Computed values

DFT (PBEsol) predicts that Cs6TeSO8F2 (space group F-43m) (-1.5% biaxial strain parallel to (111)) has a me* of 0.89 m₀.

DD-RSH-CAM gives Pb4Mg2Se5Te (space group P-3m1) a calculated minimum direct band gap of 0.831 eV.

hybrid DFT (HSE06) predicts that NdScSb (space group I4/mmm) has a near-Fermi-level density of states (DOS, window half-width ≈ 0.2 eV) of 0.378 states/eV per atom, a near-EF spin polarization of 66.02 % and a highest spin magnetic moment among all atomic sites of 3.393 μB.

rVV10+SOC gives HfZrVS6 (space group R3) a calculated band gap of 0.0 eV.

HSE06+D3 predicts that beta-krypton difluoride (at a pressure of 2 GPa) has a me* of 1.05 m₀.

DFT (PBEsol) gives Cd4Se2STe (space group P1) (P1 order with 80% unlike pairs) (remark: doubtful: it relaxed to a cell whose proportions differ from the given one's by over 8%) a me* of 0.06 m₀.

r2SCANh gives Rb2PuO2Cl4 (space group C2/m) (+1.6% biaxial strain parallel to (001)) a calculated band gap of 2.5 eV.

PET-OMat-S (machine-learned potential) predicts that CaCoNiGe2 (space group I-4m2) (remark: without LO-TO splitting) has a highest phonon wavenumber at q = 0 (without LO–TO splitting) of 262 cm-1.

r2SCAN+rVV10 predicts that MnVSe3 (space group P2_1/m) (+1.5% biaxial strain parallel to (001)) has a d_max from Mn to its first coordination shell of 2.599 angstrom and a strain along the (001) plane normal of -0.767 %.

MACE-MPA-0+D3(BJ) (machine-learned potential) predicts that CdAl2SnO6 (space group P-3m1) has a softest optical mode frequency at q = 0 (negative if unstable) of 64.05 cm-1.

MACE-MPA-0 (machine-learned potential) predicts that RhCu2Al4 (space group Cmmm) has an average volume per atom of 15 A^3/atom.

MACE-MPA-0 (machine-learned potential) predicts that Ta3Co3Cu4 (space group P3m1) has an average volume per atom of 14 A^3/atom.